Calculated properties

[DD-PBE0 on HSE06 geometries] beta-gallium(III) oxide (space group C2/m), complex formed by the oxygen self-interstitial and a zirconium dopant on a gallium site (O_i–Zr_Ga), charge 0, spin 1/2, on the Ga site with 6 O at a mean 2.00 Å, about C1 symmetry, nucleus: Ga with 6 O at 1.86 to 2.18 Å, 3.35 Å from the atom with the most spin (remark: this charge is never the stable one; the isotropic part lacks core polarization): isotropic ⁶⁹Ga hyperfine coupling a = -29.4 MHz, axial ⁶⁹Ga hyperfine coupling b (A∥ = a + 2b) = 0.90 MHz
[DFT-HSE06] gallium(III) nitride, complex formed by a gallium vacancy defect and an indium dopant on a gallium site (Vac_Ga–In_Ga), charge -1, spin 1, about Cs symmetry, nucleus: Ga with 4 N at 1.92 to 1.95 Å, 1.93 Å from the atom with the most spin, mean of 2 alike (remark: the isotropic part lacks core polarization): isotropic ⁶⁹Ga hyperfine coupling a = -48.3 MHz, axial ⁶⁹Ga hyperfine coupling b (A∥ = a + 2b) = 1.77 MHz